First-principles data

Calculations on lithium fluoride (LiF) (Fm3̄m, cubic) (under uniaxial tension along [110], all other stress components relaxed) with DFT-r2SCAN (remark: past the first instability in r2SCAN) yield a distance between the Li-F neighbours that the load stretches most (at 30% tensile strain) of 2.335 Å, a distance between the Li-F neighbours that the load stretches most (at 32.5% tensile strain) of 2.366 Å and a distance between the Li-F neighbours that the load stretches most (at 35% tensile strain) of 2.399 Å.